Computed values

We ran DFT-r2SCAN on Zr2Au4Al3 (Cmce) and found that its zirconium electric field gradient (Vzz) is 5.84 ×10²¹ V/m², its η of the EFG at Zr is 0.37, its magnitude of the Zr quadrupole coupling constant is 24.9 MHz and its highest pure quadrupole resonance frequency of zirconium is 7.27 MHz.
We ran DFT-r2SCAN on Y3Cu4Ge2Si2 (Immm) and found that its copper electric field gradient (Vzz) is -1.82 ×10²¹ V/m², its η of the EFG at Cu is 0.53, its magnitude of the Cu quadrupole coupling constant is 9.69 MHz, its highest pure quadrupole resonance frequency of copper is 5.07 MHz, its germanium electric field gradient (Vzz) is 7.68 ×10²¹ V/m² and its η of the EFG at Ge is 0.89.
We ran r²SCAN+rVV10 on C10H14AuF3N5O2P (P-1) and found that its phosphorus electric field gradient (Vzz) is -4.80 ×10²¹ V/m² and its η of the EFG at P is 0.13.
We ran DFT-r2SCAN on Ti4GeSi3 (P21/m) and found that its germanium electric field gradient (Vzz) is -4.18 ×10²¹ V/m², its η of the EFG at Ge is 0.65, its magnitude of the Ge quadrupole coupling constant is 19.8 MHz and its highest pure quadrupole resonance frequency of germanium is 3.19 MHz.